Computed values

Q: What does HSE06-D3(BJ)//r2SCAN+rVV10 give for HfCl4 adsorbed on a full inhibitor layer of FC6H4NH2 (bound by FC6H4NH2 + OH* → C6H5NF* + H2O; 3.3 per nm²), less one molecule per cell, on a-HfO2 (6.7 OH/nm²) (cell footprint 1.19 nm²) (remark: not checked against measurements; includes a rearrangement of the surface; one patch of a glass that a learned potential made)?
A: The energy change on adsorption of the intact molecule (negative if bound) is -3.02 eV.